First-principles data

Crystal & Case & Theory & Remark & Number of excess majority-spin electrons at a distance of 2.6 Å \\
\hline
isolated system of one neutral strontium atom and one neutral rhenium atom & lowest-energy spin-unrestricted solution found & scalar-relativistic CCSD(T) & unlike r2SCAN's & 5 \\